WC run on SrPtZn (P-6m2) finished: formation energy = -0.66 eV/atom
HSE06 run on NaHTe (P2_1/m) finished: formation energy = -0.45 eV/atom